First-principles data

melt-quenched amorphous yttrium silicon aluminum titanium oxide (Y0.43Si0.37Al0.13Ti0.07O1.72) by r2SCAN meta-GGA (remark: a learned potential made the glass) -> form. energy -3.359 eV per atom
melt-quenched amorphous (Hf0.62Si0.27Zr0.11)O2 by r2SCAN+rVV10 (remark: a learned potential made the glass) -> optical relative permittivity ε_opt 3.77, static dielectric constant 14.7
melt-quenched amorphous Ge-Te-Se (35 at.% Te and 29 at.% Se, balance Ge) by r2SCAN+rVV10 (remark: a learned potential made the glass) -> c_v (harmonic, 500 K) 0.262 kJ/(kg K), c_v (harmonic, 600 K) 0.263 kJ/(kg K)
melt-quenched amorphous tin magnesium zirconium zinc oxide (Sn0.42Mg0.3Zr0.2Zn0.08O1.62) by r2SCAN+rVV10 (remark: a learned potential made the glass) -> optical relative permittivity ε_opt 3.95, static dielectric constant 14.8
amorphous Ga40In31Hf29 oxide by r2SCAN+rVV10 (remark: a learned potential made the glass) -> optical relative permittivity ε_opt 4.01, static dielectric constant 16.3
a-Co-Zr-B (20 at.% Zr and 15 at.% B, balance Co) by r2SCAN meta-GGA (remark: a learned potential made the glass; this method failed its lab check) -> κ_L(300 K) 0.76 W/m-K
melt-quenched amorphous Zn-Ga-O (cation ratio Zn:Ga = 78:22) by r2SCAN+rVV10 (remark: a learned potential made the glass) -> density ρ 5.361 g cm⁻³, modulus of elasticity in tension 88.731 GPa, average cation CN 4.181, average nearest-neighbor bond length 1.961 Å, energy of formation from the elements -1.649 eV per atom
melt-quenched amorphous C-Si-O (14 at.% Si and 10 at.% O, balance C, mass density 2.637 g cm⁻³) by r2SCAN+rVV10 (remark: a learned potential made the glass; this method failed its lab check; its conductivities tend to be low) -> harmonic (Allen-Feldman) thermal conductivity at 100 K 0.403 W/m-K, harmonic (Allen-Feldman) thermal conductivity at 150 K 0.713 W/m-K, harmonic (Allen-Feldman) thermal conductivity at 200 K 1.00 W/m-K, harmonic (Allen-Feldman) thermal conductivity at 250 K 1.25 W/m-K, harmonic (Allen-Feldman) thermal conductivity at 400 K 1.76 W/m-K, harmonic (Allen-Feldman) thermal conductivity at 500 K 1.95 W/m-K